First-principles data

At the r2SCAN meta-GGA level, Co5Se4 [P4mm] shows a ΔEf of -0.14 eV/atom.
At the r2SCAN meta-GGA level, cerium copper silicide (CeCuSi2) [Cmcm] shows a ΔEf of -0.62 eV/atom.
According to r2SCAN+rVV10, manganese tin oxide (MnSnO4) [P2/c] has a ΔEf of -1.97 eV/atom.
According to r2SCAN meta-GGA, tetragonal HO2Tb has a ΔEf of -2.88 eV/atom.